{"formula": "clean GaN(10-10)", "case": "reaction NH3(g) → NH2* + H* (dissociative adsorption; NH2 goes to the In atom and H to the N atom) at two bonded surface atoms (bare In and bare N), 1.32 nm² cell", "xc": "r2SCAN+rVV10", "bond distance of the new N-In bond in the product state [Å]": 2.06, "bond distance of the new H-N bond in the product state [Å]": 1.02}